Crystal  Symmetry  Functional  Result
orthorhombic ordered Hf0.25Zr0.75O2  Pmmm  PBE  D_calc 6.182 g/cm3; average nearest-neighbor distance 2.108 Å; unit-cell edge length a 3.256 Å; b lattice parameter 6.914 Å; c 6.922 Å; ⟨d⟩ from the Zr site to its 6 NNs 2.115 Å
trigonal ordered InSb0.75As0.25  P3m1  PBE  D_calc 5.371 g/cm3; average nearest-neighbor distance 2.798 Å; unit-cell edge length a 4.605 Å; c 15.14 Å; ⟨d⟩ from the In site to its 4 NNs 2.828 Å